Calculated properties

Task: estimate the r²SCAN+rVV10 result for tetragonal zirconia-structured ZrO₂(101) with a CuAu(101) overlayer (remark: this method failed a lab check: a work of adhesion's change between two substrates).
Answer: work of separation 0.83 J m⁻², W_adh (upper limit 2 × metal surface energy) 0.83 J m⁻² and wetting angle 114 deg

Task: estimate the r²SCAN+rVV10 result for NaCl(110) with a Fe(110) overlayer (remark: this method failed a lab check: a work of adhesion's change between two substrates).
Answer: work of separation 0.71 J m⁻², W_adh (upper limit 2 × metal surface energy) 0.71 J m⁻² and wetting angle 138 deg

Task: estimate the r²SCAN+rVV10 result for Pm3̄m LaB₆(111) on a Fm3̄m NiSi₂(111) substrate.
Answer: work of separation 1.53 J m⁻², shortest distance across the interface 2.09 Å and junction contact potential -0.74 eV

Task: estimate the r²SCAN+rVV10 result for ε-TaN-structured TaN(112̄0) with a W(110) overlayer.
Answer: work of separation 3.56 J m⁻², W_adh (upper limit 2 × metal surface energy) 3.56 J m⁻², wetting angle 95 deg and interface spacing 1.84 Å

Task: estimate the r²SCAN+rVV10 result for P3̄m1 Sb₂Te(0001) on a P6₃/mmc Nb₄AlC₃(0001) substrate.
Answer: work of separation 2.13 J m⁻², shortest distance across the interface 2.77 Å and junction contact potential -0.34 eV

Task: estimate the r²SCAN+rVV10 result for InTaO₄(010) with a Mo(110) overlayer (remark: this method failed a lab check: a work of adhesion's change between two substrates).
Answer: work of separation 2.28 J m⁻², W_adh (upper limit 2 × metal surface energy) 2.28 J m⁻² and wetting angle 109 deg

Task: estimate the r²SCAN+rVV10 result for Fdd2 Sr3P4(110) on I-42m Ag2ZnSnS4(110).
Answer: work of separation 1.08 J m⁻², shortest distance across the interface 2.33 Å and interface dipole potential step ΔV -1.85 eV

Task: estimate the r²SCAN+rVV10 result for Pm3̄m YZn(110) on a Fm3̄m PbTe(100) substrate (remark: this method failed a lab check: work of separation).
Answer: work of separation 1.51 J m⁻²